Calculated properties

formula & system & functional & workfunction [eV] \\
\hline
RuNiSi$_4$ & film with its surfaces parallel to the (101) planes, t$_{film}$ ≈ 13 Å, surface ∥ parent {111}_cubic & LDA & 5.1 \\